Calculated properties

Within r2SCAN+rVV10, FeBaC in P4/nmm is found to have an E$_{exf}$ per unit area of 64.5 meV Å⁻², an E$_{exf}$ of 137 meV atom⁻¹, a monolayer density of states at the Fermi level of 1.08 per eV per atom, a work function of the layer of 3.17 eV and a geometric thickness of one layer (without vdW radii) of 5.27 Å.
S$_4$At$_2$O$_{15}$ in P1 was studied in r2SCAN+rVV10, where its E$_{exf}$ per unit area equals 19.6 meV Å⁻², its E$_{exf}$ equals 68 meV atom⁻¹ and its vacuum level difference between the two sides of the monolayer equals 0.15 eV.
LiTlCl4 in C2/m was studied in r2SCAN+rVV10, where its E$_{exf}$ per unit area equals 11.3 meV Å⁻², its E$_{exf}$ equals 46 meV atom⁻¹, its monolayer ionization energy equals 8.45 eV and its electron affinity of an isolated layer equals 5.63 eV.
Within r2SCAN+rVV10, yttrium iodide in R-3 is found to have an E$_{exf}$ per unit area of 11.3 meV Å⁻², an E$_{exf}$ of 69 meV atom⁻¹ and a monolayer ionization energy of 6.84 eV.
BiTl$_3$O$_3$ in P2$_1$/m was studied in r2SCAN+rVV10, where its E$_{exf}$ per unit area equals 23.7 meV Å⁻², its E$_{exf}$ equals 51 meV atom⁻¹ and its monolayer ionization energy equals 4.86 eV.
Within r2SCAN+rVV10, Pd$_2$Ba$_6$As in C2/m is found to have an E$_{exf}$ per unit area of 32.4 meV Å⁻², an E$_{exf}$ of 200 meV atom⁻¹, an exfoliation energy E$_{exf}$ referenced to a more stable stacking sequence of 33.8 meV Å⁻², a monolayer density of states at the Fermi level of 0.70 per eV per atom and a work function of the layer of 2.55 eV.
TaAsO$_4$ in C2/m was studied in r2SCAN+rVV10, where its E$_{exf}$ per unit area equals 15.7 meV Å⁻², its E$_{exf}$ equals 33 meV atom⁻¹ and its exfoliation energy E$_{exf}$ referenced to a more stable stacking sequence equals 16.1 meV Å⁻².
ThS$_3$ in P2$_1$/m was studied in r2SCAN+rVV10, where its E$_{exf}$ per unit area equals 17.8 meV Å⁻², its E$_{exf}$ equals 51 meV atom⁻¹ and its monolayer ionization energy equals 6.44 eV.
Within r2SCAN+rVV10, SnGeS$_2$ in Pm is found to have an E$_{exf}$ per unit area of 26.2 meV Å⁻², an E$_{exf}$ of 140 meV atom⁻¹ and a vacuum level difference between the two sides of the monolayer of 0.36 eV.
Within r2SCAN+rVV10, IrBrCl$_2$ in C2/m is found to have an E$_{exf}$ per unit area of 14.9 meV Å⁻², an E$_{exf}$ of 61 meV atom⁻¹ and a monolayer ionization energy of 6.25 eV.
Within r2SCAN+rVV10, TaPtTe5 in Cmcm is found to have an E$_{exf}$ per unit area of 20.8 meV Å⁻², an E$_{exf}$ of 86 meV atom⁻¹, a monolayer density of states at the Fermi level of 0.15 per eV per atom, a work function of the layer of 4.88 eV and a geometric thickness of one layer (without vdW radii) of 4.40 Å.
PdTeO$_3$ in P2$_1$/m was studied in r2SCAN+rVV10, where its E$_{exf}$ per unit area equals 47.5 meV Å⁻², its E$_{exf}$ equals 115 meV atom⁻¹ and its monolayer ionization energy equals 4.78 eV.